DFT results

Task: estimate the HSE06 on r2SCAN geometries result for an O atom (bonded to 3 In; 3.17 Å from the defect) at an O vacancy holding two H (charge +2; as one H on metal and a hydroxyl; the missing O was bonded to 2 In and 1 Ga; nearest metals Ga at 1.8 Å, In at 2.1 Å, In at 3.0 Å, Ga at 3.7 Å and Ga at 3.7 Å) in InGaZnO4 with an amorphous structure (remark: such values missed their lab check; a learned potential made the glass; the sign means little, as η is near 1).
Answer: oxygen-17 quadrupolar coupling C_Q 4.36 MHz